Compound	Case	Theory	Remark	Result
α-cristobalite SiO2(101) with a single-silanol density of 4.9 nm⁻²	band of the Si-O stretch of OH bonded to Si (mixed with the motion of the slab's own bonds; bend of OH bonded to Si; one mode per cell) at the reacting site before the step O-HfCl3* + H2S → O-HfCl2(SH)* + HCl (earlier: HfCl4 binds at O-H and loses Cl as HCl), A_cell = 1.6 nm²	r2SCAN+rVV10	such values missed their lab check in r2SCAN+rVV10	vibrational frequency in the harmonic approximation 967 cm⁻¹; harmonic wavenumber after deuteration (H → D) 944 cm⁻¹
gaseous BHF2	name: difluoroborane	ωB97X-D3(BJ)	-	ω_1 (harmonic, 6 modes in ascending order) 535 cm⁻¹; ω_2 (harmonic, 6 modes in ascending order) 928 cm⁻¹; ω_3 (harmonic, 6 modes in ascending order) 1093 cm⁻¹; ω_4 (harmonic, 6 modes in ascending order) 1176 cm⁻¹; ω_5 (harmonic, 6 modes in ascending order) 1428 cm⁻¹; ω_6 (harmonic, 6 modes in ascending order) 2705 cm⁻¹